Simulation summary

## Ho2Al (Pnma)
r2SCAN results
spin polarisation of the current, negative for the minority spin: 0.00 %
lowest plasma frequency of any direction: 2.20 eV
highest plasma frequency of any direction: 2.81 eV
resistivity times mean free path: 23.8 10⁻¹⁶ Ω m²
resistivity times mean free path, along the best axis: 20.3 10⁻¹⁶ Ω m²
resistivity times mean free path, along the worst axis: 30.9 10⁻¹⁶ Ω m²

## cubic BaLaScTaO₆ (F-43m)
r2SCAN results
spin polarisation of the current, negative for the minority spin: 0.00 %
lowest plasma frequency of any direction: 2.88 eV
highest plasma frequency of any direction: 2.88 eV
resistivity times mean free path: 21.5 10⁻¹⁶ Ω m²
resistivity times mean free path, along the best axis: 21.5 10⁻¹⁶ Ω m²
resistivity times mean free path, along the worst axis: 21.5 10⁻¹⁶ Ω m²

## trigonal Au₂Al₃ (P-3m1)
r2SCAN+rVV10 results
spin polarisation of the current, negative for the minority spin: 0.00 %
root-mean-square Fermi velocity: 10.70 10⁵ m/s
lowest plasma frequency of any direction: 6.07 eV
resistivity times mean free path: 12.2 10⁻¹⁶ Ω m²
resistivity times mean free path, along the best axis: 11.2 10⁻¹⁶ Ω m²
resistivity times mean free path, along the worst axis: 14.6 10⁻¹⁶ Ω m²

## Au5Sb2 (R-3m)
r2SCAN results
spin polarisation of the current, negative for the minority spin: 0.00 %
lowest plasma frequency of any direction: 6.10 eV
highest plasma frequency of any direction: 7.31 eV
resistivity times mean free path: 11.1 10⁻¹⁶ Ω m²
resistivity times mean free path, along the best axis: 10.1 10⁻¹⁶ Ω m²
resistivity times mean free path, along the worst axis: 13.9 10⁻¹⁶ Ω m²

## tetragonal AgHgCd (I4mm)
r2SCAN+rVV10 results
spin polarisation of the current, negative for the minority spin: 0.00 %
root-mean-square Fermi velocity: 14.36 10⁵ m/s
lowest plasma frequency of any direction: 7.97 eV
resistivity times mean free path: 10.8 10⁻¹⁶ Ω m²
resistivity times mean free path, along the best axis: 10.5 10⁻¹⁶ Ω m²
resistivity times mean free path, along the worst axis: 11.6 10⁻¹⁶ Ω m²

## orthorhombic Hf₂BN (Cmcm)
r2SCAN results
spin polarisation of the current, negative for the minority spin: 0.00 %
lowest plasma frequency of any direction: 3.78 eV
highest plasma frequency of any direction: 4.79 eV
resistivity times mean free path: 17.5 10⁻¹⁶ Ω m²
resistivity times mean free path, along the best axis: 15.1 10⁻¹⁶ Ω m²
resistivity times mean free path, along the worst axis: 21.2 10⁻¹⁶ Ω m²

## orthorhombic YRhGe (Pnma)
r2SCAN results
spin polarisation of the current, negative for the minority spin: 0.00 %
lowest plasma frequency of any direction: 2.58 eV
highest plasma frequency of any direction: 3.50 eV
resistivity times mean free path: 22.9 10⁻¹⁶ Ω m²
resistivity times mean free path, along the best axis: 16.8 10⁻¹⁶ Ω m²
resistivity times mean free path, along the worst axis: 29.3 10⁻¹⁶ Ω m²

## cubic LiSn₂S₄ (Fd-3m)
r2SCAN+rVV10 results
spin polarisation of the current, negative for the minority spin: 0.00 %
root-mean-square Fermi velocity: 4.78 10⁵ m/s
lowest plasma frequency of any direction: 3.23 eV
resistivity times mean free path: 23.4 10⁻¹⁶ Ω m²
resistivity times mean free path, along the best axis: 23.4 10⁻¹⁶ Ω m²
resistivity times mean free path, along the worst axis: 23.4 10⁻¹⁶ Ω m²

## Mg2Re4Si5 (Ibam)
r2SCAN results
spin polarisation of the current, negative for the minority spin: 0.00 %
lowest plasma frequency of any direction: 1.29 eV
highest plasma frequency of any direction: 3.14 eV
resistivity times mean free path: 33.8 10⁻¹⁶ Ω m²
resistivity times mean free path, along the best axis: 16.8 10⁻¹⁶ Ω m²
resistivity times mean free path, along the worst axis: 83.8 10⁻¹⁶ Ω m²

## Lu2PSe (R-3m)
r2SCAN+rVV10 results
spin polarisation of the current, negative for the minority spin: 0.00 %
root-mean-square Fermi velocity: 8.09 10⁵ m/s
lowest plasma frequency of any direction: 4.13 eV
resistivity times mean free path: 17.2 10⁻¹⁶ Ω m²
resistivity times mean free path, along the best axis: 15.1 10⁻¹⁶ Ω m²
resistivity times mean free path, along the worst axis: 23.6 10⁻¹⁶ Ω m²

## orthorhombic TiNiH₃ (Cmcm)
r2SCAN results
spin polarisation of the current, negative for the minority spin: 0.00 %
lowest plasma frequency of any direction: 3.24 eV
highest plasma frequency of any direction: 3.78 eV
resistivity times mean free path: 13.4 10⁻¹⁶ Ω m²
resistivity times mean free path, along the best axis: 12.6 10⁻¹⁶ Ω m²
resistivity times mean free path, along the worst axis: 14.7 10⁻¹⁶ Ω m²

## TiNbN2 (P63/mmc)
r2SCAN results
spin polarisation of the current, negative for the minority spin: 0.00 %
lowest plasma frequency of any direction: 3.97 eV
highest plasma frequency of any direction: 3.97 eV
resistivity times mean free path: 10.8 10⁻¹⁶ Ω m²
resistivity times mean free path, along the best axis: 10.3 10⁻¹⁶ Ω m²
resistivity times mean free path, along the worst axis: 11.0 10⁻¹⁶ Ω m²